Q: What does transition-state theory on rev-vdW-DF2//r²SCAN+rVV10 give for the reaction O-[C3H9Si]* + Ru(EtCp)2 → O-Ru(EtCp)* + [C3H9Si]EtCp (Ru(EtCp)2 = bis(ethylcyclopentadienyl)ruthenium) at a full inhibitor layer of (dimethylamino)trimethylsilane (bound by SiMe3(NMe2) + H* → SiC3H9* + C2H7N; 2.5 per nm²), less one molecule per cell, on α-cristobalite SiO2(101) with 4.9 single silanols per nm² (1.63 nm² cell, gas at 10 Pa) (remark: not checked against measurements; a higher saddle may lie on the way; from a constrained structure, not a true saddle; the separated products may be too high; with estimated vibrations)?
A: The log10 of the net rate per site in s⁻¹, ignoring competing reactions (150 °C) is -38.0, the log10 of the net rate per site in s⁻¹, ignoring competing reactions (250 °C) is -31.4 and the log10 of the net rate per site in s⁻¹, ignoring competing reactions (350 °C) is -26.9.

Task: estimate the r²SCAN-D4//ωB97X-D3(BJ) result for the gas-phase dissociation AlH(NMe2) → AlH + NMe2 (remark: not checked against measurements).
Answer: bond dissociation energy at 0 K 2.62 eV

Q: What does scalar-relativistic r²SCAN give for an isolated pair of neutral P and Rb atoms (lowest electronic state found, spin-unrestricted)?
A: The expectation value of S² (1.8 Å apart) is 0.00, the expectation value of S² (2 Å apart) is 0.00, the expectation value of S² (2.2 Å apart) is 2.01, the expectation value of S² (2.4 Å apart) is 2.01 and the expectation value of S² (2.6 Å apart) is 2.01.

Task: estimate the r²SCAN result for a Zn atom (with a share of the trapped electrons; neighbours O at 1.97, 2.04 and 2.16 Å; nearest metal Ga at 2.49 Å; 1.88 Å from the defect) at an O vacancy (charge 0; the missing O was bonded to 1 In, 1 Ga and 2 Zn; nearest metals Ga at 1.6 Å, Zn at 1.9 Å, Zn at 2.5 Å, In at 2.5 Å and Ga at 3.5 Å) in amorphous phase of InGaZnO4 (3 K/ps quench) (remark: a learned potential made the glass).
Answer: gain of s electrons in the atom's sphere (relative to the same atom without the defect) 0.08

Q: What does CCSD(T)//ωB97X-D3(BJ) give for the gas-phase ion-pair formation e⁻ + PhNO2 → Ph⁺ + NO2⁻ + e⁻ (parent molecule: nitrobenzene) (remark: not checked against measurements)?
A: The thermochemical threshold energy at 0 K is 9.12 eV.

Task: estimate the HSE06 result for He hopping between interstitial positions in Si (path: the lowest for long-range travel, charge 0).
Answer: migration barrier 0.73 eV

Q: What does rev-vdW-DF2 give for the reaction cyclo[CH(SiH3)CHCHCHCH]* → cyclo[CH(SiH2)CHCHCHCH]* + H* on Si-terminated PtSi(011) (axes b < a < c) (remark: not checked against measurements)?
A: The reaction energy (each species adsorbed separately) is -0.92 eV.

Q: What does r²SCAN give for Al2O3 in R-3c (corundum-type structure, in uniaxial strain normal to (0001), lateral lattice held) (remark: past the first instability in r2SCAN)?
A: The distance between the Al-O neighbours that the load stretches most (at 15% tensile strain) is 2.115 Å, the distance between the Al-O neighbours that the load stretches most (at 18% tensile strain) is 2.186 Å and the distance between the Al-O neighbours that the load stretches most (at 21% tensile strain) is 2.290 Å.